First-principles data

DFT-r2SCAN gives normal spinel Mg2TiO4 a fully quasi-harmonic mean linear thermal expansivity at T = 300 K computed with r2SCAN of 7.3 ppm/°C and a r²SCAN fraction of the positive part of CTE(300 K) compensated by modes with γi < 0 of 0.00 %. Measurements on it find a linear thermal expansion coefficient of 10.1 10⁻⁶/K (298 to 773 K).
DFT-r2SCAN gives Ti2NbAu2B4 in P-3, trigonal a fully quasi-harmonic mean linear thermal expansivity at T = 300 K computed with r2SCAN of 9.5 ppm/°C and a r²SCAN fraction of the positive part of CTE(300 K) compensated by modes with γi < 0 of 0.00 %.
DFT-r2SCAN predicts that Mn4GaSe8 in F-43m, cubic has a fully quasi-harmonic mean linear thermal expansivity at T = 300 K computed with r2SCAN of 15.0 ppm/°C and a r²SCAN fraction of the positive part of CTE(300 K) compensated by modes with γi < 0 of 0.00 %.
DFT-r2SCAN gives ScWMo2 in P4/nmm a fully quasi-harmonic mean linear thermal expansivity at T = 300 K computed with r2SCAN of 5.8 ppm/°C, a r²SCAN fraction of the positive part of CTE(300 K) compensated by modes with γi < 0 of 0.00 %, a minimum principal CTE α_min at 300 K (r2SCAN) of 5.2 ppm/°C and a largest principal value of the r²SCAN thermal expansion tensor at 300 K of 6.6 ppm/°C.
DFT-r2SCAN gives Ba4Nd2Cu5TaO14 in P4/mbm a fully quasi-harmonic mean linear thermal expansivity at T = 300 K computed with r2SCAN of 13.7 ppm/°C and a r²SCAN fraction of the positive part of CTE(300 K) compensated by modes with γi < 0 of 0.00 %.
DFT-r2SCAN gives ordered Mg0.625Zn0.375O in P4/mmm, tetragonal a fully quasi-harmonic mean linear thermal expansivity at T = 300 K computed with r2SCAN of 11.9 ppm/°C and a r²SCAN fraction of the positive part of CTE(300 K) compensated by modes with γi < 0 of 0.00 %.